Calculated properties

Compound, Symmetry, Case, Functional, Result
antiperovskite OSnSr3, Pm-3m, "biaxial ε∥ = -2.4%, (001) plane", DFT-LDA, lowest optical phonon at the zone centre (negative if imaginary) 81.29 cm⁻¹
Cu2GaTi, F-43m, -, WC, density of states within about 0.2 eV of the Fermi level 0.510 states/eV per atom; mean Fermi velocity 3.812 10⁵ m/s
CdCu2GeSSeTe2, Cm, -, HSE06 hybrid DFT, calculated smallest direct gap 0.689 eV
CaGa2PdZn, I-4m2, -, GGA-PBEsol, "elastic constant C33 116.5 GPa; elastic constant C44 26.84 GPa; Drude plasma energy (mean over directions) 6.280 eV; Drude plasma energy (in the basal plane) 6.231 eV; Drude plasma energy (along c) 6.377 eV; resistivity times mean free path, ρλ (mean over directions) 9.906 10⁻¹⁶ Ω m²"
CrRu6Ti, P4/mmm, -, PET-OMat-S (machine-learned potential), bulk modulus 239 GPa
Si5C, I-4m2, +0.75% biaxial strain in the (001) plane, r²SCAN+D3(BJ), density of states within about 0.2 eV of the Fermi level 0.028 states/eV per atom
C3Nb5W, P3m1, -, GGA-PBEsol, lowest optical phonon at the zone centre (negative if imaginary) 62.84 cm⁻¹; resistivity from phonons at 300 K (in the basal plane) 24.42 μΩ cm; resistivity from phonons at 300 K (along c) 23.06 μΩ cm; electron-phonon coupling constant λ 0.267; electrons' mean free path at 300 K 9.715 nm
Ir2PdGa3, P4/mmm, +4.5% shear strain between [100] and [001], optB88-vdW, calculated band gap 0.00 eV